MEAM (force field) run on intermetallic Co7Cu3 (space group #38) finished: Voigt–Reuss–Hill shear modulus = 72.17 GPa, aggregate Young's modulus Y (VRH) = 191.9 GPa
PBEsol run on LaYTaNbO8 (space group #3) finished: mean atomic volume = 12.8 A^3/atom
PBE0 run on hexagonal La2O2S (space group #164), +0.75% (0001) biaxial strain finished: theoretical band-gap energy = 4.92 eV
PBEsol run on intermetallic MnFe2Pt4Ni5 (space group #25), under uniaxial strain of +1.5% in the [100] direction finished: longest center-to-vertex distance in the Ni coordination polyhedron = 2.719 angstrom, average lateral strain = -0.534 %